Calculated properties

Sr2Y3Sn4 (space group P21/c, monoclinic) / r2SCAN / ρ × λ (worst axis): 226 ×10⁻¹⁶ Ω m² / spin polarisation of the current: 67 %
Ti2MnIr2CuAl2 (space group P-4m2, tetragonal) / r2SCAN / ρ × λ (worst axis): 22.9 ×10⁻¹⁶ Ω m²
HfVGa (space group Imma, orthorhombic) / r2SCAN / ρ × λ (worst axis): 42.2 ×10⁻¹⁶ Ω m² / spin polarisation of the current: 6 %
Mg2Pd6B (space group P4/mmm) / r2SCAN / ρ × λ (worst axis): 20.5 ×10⁻¹⁶ Ω m²
Bi2InSe4 (space group R-3m, rhombohedral) / r2SCAN+rVV10 / ρ × λ (worst axis): 21.0 ×10⁻¹⁶ Ω m²
La5Rh2Ge5 (space group C2/m, monoclinic) / r2SCAN / ρ × λ (worst axis): 56.2 ×10⁻¹⁶ Ω m²
CrNi3Rh4 (space group Pmma, orthorhombic) / r2SCAN / ρ × λ (worst axis): 9.85 ×10⁻¹⁶ Ω m² / spin polarisation of the current: -4 %
Ba2Pt6InGe (space group C2/m, monoclinic) / r2SCAN / ρ × λ (worst axis): 49.8 ×10⁻¹⁶ Ω m²
Sc3Fe2RhGe3 (space group Amm2, orthorhombic) / r2SCAN / ρ × λ (worst axis): 293 ×10⁻¹⁶ Ω m²
SrAgSn3 (space group Cmcm, orthorhombic) / r2SCAN / ρ × λ (worst axis): 73.3 ×10⁻¹⁶ Ω m²
Pd3CuAl2 (space group P4/mmm, tetragonal) / r2SCAN / ρ × λ (worst axis): 9.80 ×10⁻¹⁶ Ω m²
Li2US3 (space group C2/m, monoclinic) / r2SCAN / ρ × λ (worst axis): 842 ×10⁻¹⁶ Ω m² / spin polarisation of the current: 100 %
Cs2CuCrSe4 (space group Fddd) / r2SCAN+rVV10 / ρ × λ (worst axis): 269 ×10⁻¹⁶ Ω m² / spin polarisation of the current: 100 %
YCrMnSi2 (space group I-4m2, tetragonal) / r2SCAN / ρ × λ (worst axis): 34.2 ×10⁻¹⁶ Ω m² / spin polarisation of the current: 30 %
SrAu6Bi2 (space group Immm, orthorhombic) / r2SCAN / ρ × λ (worst axis): 26.7 ×10⁻¹⁶ Ω m²
Sm9Sb5O5 (space group P4/n) / r2SCAN / ρ × λ (worst axis): 143 ×10⁻¹⁶ Ω m²
Hf2MnGa6 (space group C2/m, monoclinic) / r2SCAN / ρ × λ (worst axis): 25.5 ×10⁻¹⁶ Ω m² / spin polarisation of the current: 1 %
PtAu2Zn4 (space group Cmmm, orthorhombic) / r2SCAN / ρ × λ (worst axis): 12.1 ×10⁻¹⁶ Ω m²
Pd2PtZn3 (space group P4/mmm) / r2SCAN / ρ × λ (worst axis): 14.3 ×10⁻¹⁶ Ω m²
Sc3Rh4Sn (space group R-3m) / r2SCAN / ρ × λ (worst axis): 14.2 ×10⁻¹⁶ Ω m²
La7Ru2Ga2 (space group Imm2, orthorhombic) / r2SCAN / ρ × λ (worst axis): 93.7 ×10⁻¹⁶ Ω m²
Ti8MnSi2 (space group Immm, orthorhombic) / r2SCAN / ρ × λ (worst axis): 46.5 ×10⁻¹⁶ Ω m²
V6SiC4 (space group Cmcm, orthorhombic) / r2SCAN / ρ × λ (worst axis): 26.1 ×10⁻¹⁶ Ω m²
La3InSn6 (space group Cmmm, orthorhombic) / r2SCAN / ρ × λ (worst axis): 29.8 ×10⁻¹⁶ Ω m²
Nb5Ru6Sb (space group Immm, orthorhombic) / r2SCAN / ρ × λ (worst axis): 39.4 ×10⁻¹⁶ Ω m²
Eu2GaI (space group P21/m, monoclinic) / r2SCAN+rVV10 / ρ × λ (worst axis): 721 ×10⁻¹⁶ Ω m²
Hf3TiC4 (space group Cmmm) / r2SCAN / ρ × λ (worst axis): 32.1 ×10⁻¹⁶ Ω m²
CrRhIr3 (space group Cm, monoclinic) / r2SCAN / ρ × λ (worst axis): 12.7 ×10⁻¹⁶ Ω m² / spin polarisation of the current: 2 %
Ir5PtAl6 (space group Cmmm, orthorhombic) / r2SCAN / ρ × λ (worst axis): 27.9 ×10⁻¹⁶ Ω m²
MgPd3Zn2 (space group P4/mmm, tetragonal) / r2SCAN / ρ × λ (worst axis): 14.0 ×10⁻¹⁶ Ω m²
ScMo2Mn9 (space group C2, monoclinic) / r2SCAN / ρ × λ (worst axis): 81.9 ×10⁻¹⁶ Ω m²
ZrRhCu2 (space group I4/mmm) / r2SCAN / ρ × λ (worst axis): 22.2 ×10⁻¹⁶ Ω m²